Computed values

compound & space group & system & theory & result \\
\hline
In3GaSe3S & R3m & +1.5% shear strain between [1-100] and [0001] & rev-vdW-DF2 & calculated direct band gap 0.185 eV \\
KAg2 & Imma & - & DFT (r2SCAN) & near-Fermi-level density of states (DOS, window half-width ≈ 0.2 eV) 0.314 states/eV per atom \\